formula; case; functional; remark; result
a Ga dangling bond (backed by three N) with added H near the interface of SiO2 on GaN(1-100); 0.6 Å into the GaN from interface 1; HISS; "one site in one model; a metastable level in HSE06; a lower structure may be missing; the passivant doesn't stay bonded at the defect; the defect moves or rebonds away from this site; the same calculation in HSE06 missed its lab check"; "E(+2/+1) − EV, with EV of GaN 2.77 eV; E(+1/0) − EV, with EV of GaN 1.57 eV"
interstitial H in the near-interface region of the Al2O3/GaN(0001) system; 3.7 Å into amorphous Al2O3 from interface 1, Ga face (0001) of GaN against Al2O3, bonded to 1 O at charge +1 and to 2 Al at charge -1; TASK; "one site in one model; one charge is only metastable; its depth differs with its charge; the same calculation in HSE06 missed its lab check"; E(+1/0) − EV, with EV of GaN 4.39 eV
•N=Si2 center near the Si3N4 interface with polar GaN surfaces; amorphous Si3N4 on GaN(000-1) (N face), interface no. 2, 3.4 Å from the interface into the Si3N4; TASK; "one site in one model; the same calculation in HSE06 missed its lab check"; E(0/-1) − EV, with EV of GaN 1.36 eV